First-principles data

With r²SCAN on HSE06 geometries, we obtain for Y on Al's site next to a vacancy of N in wurtzite AlN (P63mc) (charge -1, spin 1, about Cs symmetry, nucleus: Al with 3 N at 1.90 to 1.95 Å, 2.85 Å from the atom with the most spin) (remark: the ground state is unsure; the isotropic part lacks core polarization) an isotropic ²⁷Al hyperfine coupling a of 140 MHz and an axial ²⁷Al hyperfine coupling b (A∥ = a + 2b) of 9.59 MHz.